Simulation summary

InBAs2 (R3m) by PW91 → average DOS within approximately ±0.2 eV of the Fermi level 0.083 states/eV per atom
Al₇P₄As₃ (Cm, no. 8) by PET-OMAD-S (machine-learned potential) → modulus of rigidity (Hill average) 39.37 GPa, E_Hill 100.8 GPa
WHfCAl (R3m, no. 160) by optB86b-vdW (remark: doubtful: it includes the strain energy of another functional's geometry) → ΔH_f -0.35 eV/atom
Ti₂NiCuO₆ (R3, no. 146) by DFT (PBE) → crystallographic density D_x 5.042 g/cm3, mean NN distance 1.921 Å, a-axis length 5.081 Å, cell length c 13.87 Å, average distance from the Cu site to its 6 nearest neighbors 2.116 Å
GaCr₃O (Pm3̄m, no. 221), at a pressure of 10 GPa by DFT (PBEsol) → a-axis length 3.737 Å, crystallographic density D_x 7.691 g/cm3, mean NN distance 2.023 Å, min. O–1NN distance 1.869 Å, distance from oxygen to the furthest atom in its first coordination sphere 1.869 Å, ΔV/V -3.695 %
MnS2 (Pa-3), spins ferromagnetic by DFT (PBEsol) → computed energy gap 0.00 eV
Sn₂Ni₂CuAg₃ (P4̄m2, no. 115) by SevenNet-0 (machine-learned potential) → elastic stiffness coefficient c44 16.49 GPa, ν (Hill average) 0.432, polycrystalline longitudinal sound velocity 3.586 km/s, speed of sound (shear waves, polycrystal) 1.239 km/s, θ_D from elastic constants 165.7 K
TaTe₂ (P6₃/mmc, no. 194) by DFT-LDA → frequency of the lowest Γ-point optical mode (negative values denote imaginary frequencies) 28.21 1/cm
Zr₅Hf₂N₇ (C2/m, no. 12) by PET-OMat-S (machine-learned potential) → ΔH_f -1.82 eV/atom
ordered Mo₃Al₀.₅Ga₀.₅ (Pm3̄, no. 200) by SCAN → average DOS within approximately ±0.2 eV of the Fermi level 0.457 states/eV per atom
2H-SnS2 (P-3m1), -2.4% biaxial strain in the (0001) plane by PBE+D3(BJ) → cell volume per atom 21.9 Å3/atom
Sr₂NaSiI (P4mm, no. 99), +2% [001] uniaxial strain by DFT (r2SCAN) (remark: without LO-TO splitting) → highest-frequency Γ mode without LO–TO splitting 254 1/cm
ZnHgSeTe (R3m, no. 160) by PBE+D3(BJ) (remark: doubtful) → elastic stiffness coefficient c44 13.04 GPa, ν (Hill average) 0.374, polycrystalline longitudinal sound velocity 3.065 km/s, speed of sound (shear waves, polycrystal) 1.375 km/s, θ_D from elastic constants 150.2 K
TaSi (Fm3̄m, no. 225) by SevenNet-l3i5 (machine-learned potential) → cell volume per atom 17.0 Å3/atom
CuRuWTi (P4mm, no. 99) by LDA (VWN) → average DOS within approximately ±0.2 eV of the Fermi level 0.726 states/eV per atom, average band velocity magnitude at E_F 3.227 10⁵ m/s
Ti₂HfC₃ (I4/mmm, no. 139) by DFT (PBE) → average DOS within approximately ±0.2 eV of the Fermi level 0.143 states/eV per atom, modulus of rigidity (Hill average) 174.9 GPa, E_Hill 422.3 GPa, elastic stiffness coefficient c11 472.3 GPa, elastic stiffness coefficient c12 137.3 GPa, elastic stiffness coefficient c13 109.5 GPa